DFT results

aminated monoclinic HfO2(001), with 3.8 bridging NH2 and 3.8 bridging OH per nm², HfCl4 adsorbed on a full inhibitor layer of aniline (bound by aniline + NH2* → C6H6N* + NH3; 3.8 per nm²), less one molecule per cell,, 1.06 nm² cell, gas at 10 Pa | transition-state theory on r2SCAN+rVV10 (remark: not checked against measurements; the slab has a lower form; with estimated vibrations) | log10 θ<sub>eq</sub> of the intact molecule at 250 °C, neglecting reactions 0.0